DFT results

- SnGe5Se2Te4 [No. 8]: r2SCAN+rVV10 (remark: doubtful) average electron effective mass 0.23 m0
- Sr2ZrTiO6 [No. 25]: PBEsol (remark: doubtful) average electron effective mass 0.84 m0
- B1 NaI, uniaxial strain ε = -1.5% along [111]: r2SCAN average electron effective mass 0.28 m0
- Ba3SrO2Cl4 [No. 8]: PBE (remark: doubtful) average electron effective mass 0.43 m0
- beta-tridymite SiO2 [P63/mmc], at 4 GPa: PBE average electron effective mass 0.60 m0 [lab value: SiO2 (amorphous): electron mass = 0.5 m_e (film, tunnelling effective mass, thermally grown thin oxide, Fowler-Nordheim tunnelling)]
- HfSiC2 [No. 186], biaxial ε∥ = -0.8%, (0001) plane: PBE average electron effective mass 0.50 m0
- Sc2Ge2Te5 [No. 164], biaxial ε∥ = -1%, (0001) plane: LDA average electron effective mass 0.52 m0
- HfNF [F-43m]: PBE average electron effective mass 1.18 m0